DFT results

Q: What does r2SCAN meta-GGA give for HfAl2 [Fd-3m]?
A: The B0 is 129 GPa.

Task: estimate the GGA-PBEsol result for InB3As4 [P-43m, cubic].
Answer: B0 104 GPa

Q: What does PET-MAD-S 1.6 (machine-learned potential) give for Hg2CdSeTe2 [P3m1, trigonal]?
A: The B0 is 40 GPa.

Q: What does PET-OMat-S (machine-learned potential) give for InNi4 [P-6m2, hexagonal]?
A: The B0 is 144 GPa.